Computed values

| compound | symmetry | system | theory | remark | electron affinity (EA) [eV] | experiment |
|---|---|---|---|---|---|---|
| anhydrite II (CaSO₄) | - | (100) surface plane, 3.5 Å film | LDA | - | 2.30 | - |
| SnBiSbTe4 | R-3m | sheet, 1 layer | rVV10 | doubtful | 4.48 | - |
| TiO2-II | Pbcn | (010) surface, 11.2 Å film | PBEsol | - | 4.49 | TiO2 (rutile, P42/mnm): electron affinity = 4 eV (single crystal, derived from Au barrier height, assuming effective mass 9 m0, Au Schottky barrier) |
| TaAlO₄ | - | (001)-oriented film, about 10 Å thick, with Se for the outermost O | SCAN | - | 4.89 | - |
| InAlP2 | R3m | (11-20) surface, 4.0 Å film | LDA | - | 3.96 | - |
| ordered Cd₀.₅Zn₀.₅Cl₂ | - | two-dimensional structure | LDA | - | 4.30 | - |
| ordered Ga₀.₅Al₀.₅N(100) | Pmn2₁, orthorhombic | 7.9 Å film | HSE06@PBE | - | 3.27 | - |
| LiOH | P4/nmm, tetragonal | two-dimensional structure, 5 layers | r2SCAN+D4 | - | 0.58 | - |